First-principles data

| Formula | Space group | System | Theory | Electron affinity χ [eV] |
|---|---|---|---|---|
| S2Se4Sn2Ti | C2/m | isolated sheet, 2L | r2SCAN+D3(BJ) | 5.78 |